crystal  symmetry  theory  electronic density of states near the Fermi level (within about 0.2 eV) [states/eV per atom]  direction-averaged ωp [eV]  ab-plane unscreened plasma frequency [eV]  ħω_p,c [eV]  mean ρ0 × λ over crystal directions [10⁻¹⁶ Ω m²]  ab-plane ρ × λ [10⁻¹⁶ Ω m²]
hexagonal Be₅Sc  P6/mmm  r²SCAN  0.257  5.433  5.381  5.534  11.73  11.74